Simulation summary

Task: estimate the DFT-PBEsol result for a 6-atom Cu cluster on TiN(111), with a full layer of O in the places of the next N, and H on one O in three (lowest form found, unreacted with the surface) (remark: the same calculation in r2SCAN+rVV10 missed its lab check; rests on an intact structure that is metastable against reacting with the surface; an idealized termination).
Answer: energy per atom relative to the bulk metal 1.46 eV, binding energy per atom against free atoms (positive if bound) 2.62 eV, energy to split into adsorbed clusters of 4 and 2 atoms 2.56 eV and energy to split into adsorbed clusters of 3 and 3 atoms 2.04 eV

Task: estimate the DFT-PBEsol result for Rh_2/SiO₂(101) (α-cristobalite, 4.9 Si-CH₃ nm⁻²) (lowest form found, unreacted with the surface) (remark: the same calculation in r2SCAN+rVV10 missed its lab check; rests on an intact structure that is metastable against reacting with the surface).
Answer: energy per atom relative to the bulk metal 3.94 eV and binding energy per atom against free atoms (positive if bound) 2.74 eV

Task: estimate the DFT-PBEsol result for 5-atom Ag cluster on a free-standing MoS₂ monolayer with 1/16 of the top-layer S atoms removed (lowest form found, unreacted with the surface) (remark: the same calculation in r2SCAN+rVV10 missed its lab check).
Answer: energy per atom relative to the bulk metal 1.01 eV and binding energy per atom against free atoms (positive if bound) 2.08 eV

Q: What does r2SCAN+rVV10 give for a 3-atom Cu cluster on CH₃-terminated Si(111), with one CH₃ per top-layer Si atom (lowest form found, unreacted with the surface) (remark: this method missed its lab check; may include a change of the surface itself)?
A: The energy per atom relative to the bulk metal is 2.48 eV and the binding energy per atom against free atoms (positive if bound) is 1.66 eV.